DFT results

- the reaction SiHCl* → SiH* + Cl* on Si-terminated NiSi2(111): harmonic transition-state theory on optB88-vdW//rev-vdW-DF2 (remark: the same calculation in rev-vdW-DF2 missed its lab check on barriers) log10 of the forward rate constant in s⁻¹ (200 °C) 9.4, log10 of the forward rate constant in s⁻¹ (300 °C) 9.9, log10 of the forward rate constant in s⁻¹ (400 °C) 10.3, log10 of the backward rate constant in s⁻¹ (300 °C, per site at unit coverages) 7.5
- decomposition of adsorbed SiHCl to adsorbed SiCl and adsorbed H on silicon-terminated HfSi(210) (indexed with b < c < a): harmonic transition-state theory on r²SCAN+rVV10//rev-vdW-DF2 (remark: the same calculation in rev-vdW-DF2 missed its lab check on barriers) log10 of the forward rate constant in s⁻¹ (200 °C) 7.6, log10 of the forward rate constant in s⁻¹ (300 °C) 8.6, log10 of the forward rate constant in s⁻¹ (400 °C) 9.3, log10 of the backward rate constant in s⁻¹ (300 °C, per site at unit coverages) 11.0
- amorphous InGaZnO_x (In/Ga/Zn molar ratio 2/1/2), O atom (bonded to 2 In, 1 Ga and 1 Zn; 2.78 Å from the defect) at an O vacancy (charge 0; the missing O was bonded to 1 In, 1 Ga and 2 Zn; nearest metals Zn at 1.5 Å, Ga at 1.7 Å, In at 1.9 Å, Zn at 2.6 Å and Zn at 3.6 Å): DFT-r2SCAN (remark: not checked against measurements; a learned potential made the glass; with the core hole its sign may differ) initial-state O 1s binding-energy shift (relative to its element's mean in the defect-free film) -0.68 eV, initial-state O 1s binding-energy shift (relative to the same atom without the defect) 0.01 eV
- CH₃Br* → CH₃* + Br* on the Si-terminated (101̄1) surface of hexagonal MoSi₂: harmonic transition-state theory on rev-vdW-DF2 (remark: this method missed its lab check on barriers; the surface itself rearranges) log10 of the backward rate constant in s⁻¹ (300 °C, per site at unit coverages) -9.4
- monoclinic HfO2 (space group P21/c), Zr on Hf's site next to a vacancy of O, on the O site with 4 Hf neighbours at a mean 2.20 Å, net spin 1 μB at charge -1 and 0 μB at charge -2: HISS (remark: the spin is unsure; such values missed their lab check) vertical photoionization energy (electron release from charge -2) 0.97 eV
- the aqueous oxidation of the Ge-Ge bond of GeF3-GeH3 (a cluster model of germanium) by HO2⁻, 3 further explicit waters, etchant at 1 mol/L, multistep oxidation: ωB97M-V/SMD//B3LYP-D4 (remark: this method missed its lab check; no saddle was found, so a constrained structure stands in for it) electronic energy of the first transition state relative to the separated reactants (Ge-O forms) -26.8 kJ/mol
- amorphous In-Ga-O with In:Ga = 3:1, In atom (bonded to 5 O at 2.02 to 2.35 Å), non-defective cell, melt-quench realization 1: DFT-r2SCAN (remark: such values missed their lab check, which had only other elements; a learned potential made the glass) quadrupole coupling C_Q of ¹¹⁵In -202 MHz, field-gradient asymmetry η 0.76
- AlN, As-on-N substitution, net charge: +1, unpaired electrons: 1: DFT-PBEsol (remark: its small supercell probably lowers the symmetry; from a small supercell, whose images affect the defect strongly; sensitive to a small gap between the defect's levels) stretching force constant between As and Al (the 2 nearest Al) 10.4 eV/Å², stretching force constant between As and Al (the 3rd nearest Al) 9.1 eV/Å², stretching force constant between As and Al (the 4th nearest Al) 6.8 eV/Å²